First-principles data

Sn2LaBa3O9 (P-3m1), indium dopant on a tin site, 1 in 4 by MACE-MPA-0 (machine-learned potential) -> substitution energy 2.35 eV
Sn4SiGe5 (Cm), Bi substituting for Sn (site 2 of 4), 1 in 12 by r2SCAN+SOC (remark: doubtful: it includes the strain energy of another functional's geometry) -> substitution energy 1.07 eV
MoWTi2Se8 (Imm2), lead dopant on a titanium site, 1 in 4 by r2SCAN+D3(BJ) -> substitution energy 4.84 eV
MoW3Se7Te (Pm), antimony dopant on a selenium site (site 5 of 7), 1 in 28 by r2SCAN+D3(BJ)+SOC (remark: doubtful: it includes the strain energy of another functional's geometry) -> substitution energy 2.18 eV
NiWO4 (P2/c), Se substituting for O (next to 1 Ni and 2 W), 1 in 16 by HSE06 (remark: not the ground state) -> substitution energy 4.82 eV
Pt4S4SeTe3 (Cm), As substituting for S (site 1 of 3), 1 in 12 by PET-OMat-S+D3(BJ) (machine-learned potential) -> substitution energy 0.13 eV
K2SCl6 (Fm-3m), O substituting for Cl, 1 in 24 by PBEsol -> substitution energy -0.27 eV
W5Si3 (C2/c), bismuth dopant on a tungsten site (15-fold site), 1 in 20 by WC (remark: doubtful: it includes the strain energy of another functional's geometry) -> substitution energy 4.55 eV
corundum-type In2O3 (R-3c), Lu substituting for In, 1 in 12 by r2SCAN+D3(BJ) (remark: doubtful: it includes the strain energy of another functional's geometry) -> substitution energy -4.85 eV
AgNiCo2 (I4/mmm), iridium dopant on a cobalt site, 1 in 18 by PET-OMat-S (machine-learned potential) -> substitution energy 0.05 eV
BaSi2 (P4_332), magnesium dopant on a silicon site, 1 in 16 by optB86b-vdW (remark: doubtful: it includes the strain energy of another functional's geometry) -> substitution energy 0.56 eV
PbCdRb2 (Cmcm), antimony dopant on a lead site, 1 in 8 by HSE06 (remark: doubtful) -> substitution energy -0.73 eV
Zn3SSeTe (Pm), bismuth dopant on a tellurium site (site 1 of 2), 1 in 4 by TM (remark: doubtful: it includes the strain energy of another functional's geometry) -> substitution energy 1.97 eV
RhNb (P4/mmm), titanium dopant on a niobium site, 1 in 16 by HSE06 (remark: doubtful) -> substitution energy -0.62 eV
stannite-type ZnCu2SiTe4, arsenic dopant on a zinc site, 1 in 4 by PBEsol -> substitution energy 1.99 eV
TaW7 (P-4m2), Ti substituting for Ta, 1 in 4 by SevenNet-0 (machine-learned potential) -> substitution energy -0.06 eV
Cu2ZnI4 (I-42m), Ca substituting for Cu, 1 in 10 by r²SCAN (remark: doubtful) -> substitution energy -1.35 eV
Bi2Si3O9 (P63/m), Re substituting for Si, 1 in 6 by OFR2 (remark: doubtful: it includes the strain energy of another functional's geometry) -> substitution energy 6.66 eV
Ir4MnV3 (Cmmm), copper dopant on an iridium site (site 2 of 2), 1 in 16 by PBEsol (remark: doubtful) -> substitution energy 1.19 eV
Al4Ga4As7Sb (Cm), silicon dopant on an aluminum site (site 4 of 4), 1 in 8 by HSE06 (remark: doubtful) -> substitution energy 2.13 eV
ZnHgCd2Te4 (R3m), lithium dopant on a mercury site, 1 in 4 by HSE06 -> substitution energy -0.43 eV
AlB2-type ZrB2, aluminum dopant on a boron site, 1 in 16 by PBEsol -> substitution energy 3.38 eV
BaZn2Sb2 (I4/mmm), Te substituting for Sb, 1 in 10 by WC (remark: doubtful: it includes the strain energy of another functional's geometry) -> substitution energy -0.26 eV
inverse perovskite PbBa3O (Pm-3m), antimony dopant on a lead site, 1 in 7 by HSE06 (remark: doubtful: it includes the strain energy of another functional's geometry) -> substitution energy -0.85 eV